Q: What does r2SCAN meta-GGA give for EuNi5 (space group P6/mmm)?
A: The magnetic moment at the Eu site is 6.60 μB.

Task: estimate the r²SCAN+U+rVV10 result for monoclinic Cs6ZnCoO5 (space group Cm).
Answer: magnetic moment at the Co site 2.35 μB

Q: What does r2SCAN meta-GGA give for Sc6RuSn2 (space group P-62m)?
A: The magnetic moment at the Ru site is -0.09 μB.

Q: What does r2SCAN meta-GGA give for triclinic CsBiCuF6 (space group P1)?
A: The magnetic moment at the Cu site is 0.76 μB.

Q: What does r²SCAN+rVV10 give for monoclinic Na2YUTe4 (space group P2/m)?
A: The magnetic moment at the U site is 2.80 μB.

Task: estimate the r2SCAN meta-GGA result for ThMoB4 (space group Cmmm).
Answer: magnetic moment at the Mo site 0.21 μB

Task: estimate the r2SCAN meta-GGA result for orthorhombic CuRhO3 (space group Cmmm).
Answer: magnetic moment at the Rh site 0.20 μB

Task: estimate the r²SCAN+U result for tetragonal MnRh2O6 (space group P4_2/mnm).
Answer: magnetic moment at the Mn site 2.62 μB and magnetic moment at the Rh site -0.45 μB

Task: estimate the r2SCAN meta-GGA result for orthorhombic Sc3Hf (space group Imm2).
Answer: magnetic moment at the Hf site 0.08 μB

Task: estimate the r2SCAN meta-GGA result for orthorhombic TaFeCo (space group Imma).
Answer: magnetic moment at the Ta site -0.22 μB, magnetic moment at the Fe site 2.38 μB and magnetic moment at the Co site 1.30 μB

Task: estimate the r2SCAN meta-GGA result for tetragonal NiRhPtZn (space group I-4m2).
Answer: magnetic moment at the Ni site 1.07 μB, magnetic moment at the Rh site 0.57 μB and magnetic moment at the Pt site 0.23 μB

Q: What does r2SCAN meta-GGA give for tetragonal FePt6Cu2 (space group P4_2/mnm)?
A: The magnetic moment at the Fe site is 3.53 μB and the magnetic moment at the Cu site is 0.05 μB.

Task: estimate the r²SCAN+U result for monoclinic Li4CrGeO6 (space group C2).
Answer: magnetic moment at the Cr site 1.68 μB

Q: What does r2SCAN meta-GGA give for tetragonal CoPdZn2 (space group P4/mmm)?
A: The magnetic moment at the Co site is 1.65 μB.

Task: estimate the r2SCAN meta-GGA result for tetragonal TiTa2Mn3 (space group P4/mmm).
Answer: magnetic moment at the Ti site -0.27 μB and magnetic moment at the Ta site -0.13 μB

Q: What does r²SCAN+U give for monoclinic RbCr2HfO8 (space group C2/m)?
A: The magnetic moment at the Cr site is 0.44 μB.

Task: estimate the r2SCAN meta-GGA result for monoclinic Cr2Rh6Pd (space group C2/m).
Answer: magnetic moment at the Cr site 2.89 μB and magnetic moment at the Pd site -0.21 μB

Q: What does r2SCAN meta-GGA give for monoclinic NaCu2F8 (space group C2/m)?
A: The magnetic moment at the Cu site is 0.30 μB.

Task: estimate the r²SCAN+rVV10 result for monoclinic K5O2Cl2 (space group C2/m).
Answer: magnetic moment at the O site 0.49 μB

Q: What does r²SCAN+rVV10 give for triclinic C14H16CuF6N8O6S2 (space group P-1)?
A: The magnetic moment at the Cu site is 0.68 μB.

Task: estimate the r2SCAN meta-GGA result for tetragonal MnCoGe4 (space group I4/m).
Answer: magnetic moment at the Co site 0.79 μB

Task: estimate the r2SCAN meta-GGA result for rhombohedral MnAlCr2Se6 (space group R3).
Answer: magnetic moment at the Mn site 3.97 μB and magnetic moment at the Al site 0.05 μB

Task: estimate the r2SCAN meta-GGA result for inverse Heusler Fe2CoGa.
Answer: magnetic moment at the Co site 1.54 μB and magnetic moment at the Ga site -0.08 μB

Q: What does r²SCAN+rVV10 give for trigonal InTiTe2 (space group P-3m1)?
A: The magnetic moment at the Ti site is 0.74 μB and the magnetic moment at the Te site is -0.06 μB.